Computed values

compound; symmetry; theory; result
CrRb2S4V; C2/c; r²SCAN+rVV10; "nearest-neighbour V–S distance 2.21 Å; nearest-neighbour Cr–S distance 2.26 Å; nearest-neighbour Rb–S distance 3.43 Å"
CCuIrY2; P4/mmm; DFT (r2SCAN); "nearest-neighbour Ir–C distance 1.91 Å; nearest-neighbour Y–C distance 2.48 Å; nearest-neighbour Y–Cu distance 3.13 Å"
Gd(BF4)3; P63/m; DFT (r2SCAN); "nearest-neighbour B–F distance 1.33 Å; nearest-neighbour Gd–F distance 2.34 Å"
C5Ti5W; C2/m; DFT (r2SCAN); "nearest-neighbour Ti–C distance 2.03 Å; nearest-neighbour W–C distance 2.16 Å"
F9K3Li2Nb; P-3m1; DFT (r2SCAN); "nearest-neighbour Li–F distance 1.88 Å; nearest-neighbour Nb–F distance 1.98 Å; nearest-neighbour K–F distance 2.65 Å"
Au5SnY6; Cmmm; DFT (r2SCAN); "nearest-neighbour Y–Au distance 3.08 Å; nearest-neighbour Y–Sn distance 3.17 Å"
C16H20CaO12P2; P-1; r²SCAN+rVV10; "nearest-neighbour H–O distance 0.97 Å; nearest-neighbour H–C distance 1.08 Å; nearest-neighbour C–O distance 1.23 Å; first-neighbor distance r(C–C) 1.39 Å; nearest-neighbour P–O distance 1.51 Å; nearest-neighbour Ca–O distance 2.31 Å"
FeSi2Y; P21/m; DFT (r2SCAN); "nearest-neighbour Fe–Si distance 2.24 Å; nearest-neighbour Y–Si distance 2.88 Å"
BaCu2S4Ti; I222; DFT (r2SCAN); "nearest-neighbour Cu–S distance 2.17 Å; nearest-neighbour Ti–S distance 2.28 Å; nearest-neighbour Ba–S distance 3.28 Å"
Ru3W; I4/mmm; DFT (r2SCAN); "first-neighbor distance r(Ru–Ru) 2.70 Å; nearest-neighbour W–Ru distance 2.70 Å"
CrHP2O7·7H2O; P-1; r²SCAN+U+rVV10; "nearest-neighbour H–O distance 0.98 Å; nearest-neighbour P–O distance 1.50 Å; nearest-neighbour Cr–O distance 1.96 Å"
CaCu2Al; P63/mmc; DFT (r2SCAN); "nearest-neighbour Cu–Al distance 2.46 Å; nearest-neighbour Ca–Cu distance 2.87 Å"
Cl3O2Rb8; C2/m; r²SCAN+rVV10; "nearest-neighbour Rb–O distance 2.63 Å; nearest-neighbour Rb–Cl distance 3.14 Å"
Ca2Ni2Rh; Immm; DFT (r2SCAN); "first-neighbor distance r(Ni–Ni) 2.41 Å; nearest-neighbour Ni–Rh distance 2.47 Å; nearest-neighbour Ca–Ni distance 2.93 Å"
Cs2NpO2Cl4; I4/mmm; r²SCAN+rVV10; "nearest-neighbour Np–O distance 1.76 Å; nearest-neighbour Np–Cl distance 2.64 Å; nearest-neighbour Cs–Cl distance 3.57 Å"
Ga4PdRh3Sr2; P-4m2; DFT (r2SCAN); "nearest-neighbour Rh–Ga distance 2.51 Å; nearest-neighbour Pd–Ga distance 2.52 Å; nearest-neighbour Sr–Ga distance 3.29 Å"
Be8RhTa3; P3m1; DFT (r2SCAN); "first-neighbor distance r(Be–Be) 2.22 Å; nearest-neighbour Ta–Be distance 2.61 Å; nearest-neighbour Rh–Be distance 2.63 Å"
Ca3Ge4Ir4; Immm; DFT (r2SCAN); "nearest-neighbour Ir–Ge distance 2.39 Å; nearest-neighbour Ca–Ir distance 3.16 Å; nearest-neighbour Ca–Ge distance 3.18 Å"
B2C5Pr5; P4/ncc; DFT (r2SCAN); "nearest-neighbour B–C distance 1.46 Å; nearest-neighbour Pr–C distance 2.56 Å"
C15H12ClFN2O5; P-1; r²SCAN+rVV10; "nearest-neighbour C–H distance 1.08 Å; nearest-neighbour C–O distance 1.22 Å; nearest-neighbour O–N distance 1.22 Å; nearest-neighbour C–F distance 1.33 Å; nearest-neighbour C–N distance 1.35 Å; first-neighbor distance r(C–C) 1.37 Å"
DyCoSn; Pnma; DFT (r2SCAN); "nearest-neighbour Co–Sn distance 2.64 Å; nearest-neighbour Dy–Co distance 2.95 Å"
Ca2N4NpSc; P2/m; DFT (r2SCAN); "nearest-neighbour Np–N distance 2.14 Å; nearest-neighbour Sc–N distance 2.23 Å; nearest-neighbour Ca–N distance 2.47 Å"
BaNa2Te4Th; P2/m; r²SCAN+rVV10; "nearest-neighbour Th–Te distance 3.11 Å; nearest-neighbour Na–Te distance 3.18 Å; nearest-neighbour Ba–Te distance 3.40 Å"
AlBiSe; P21/m; r²SCAN+rVV10; "nearest-neighbour Al–Se distance 2.45 Å; nearest-neighbour Bi–Al distance 2.72 Å"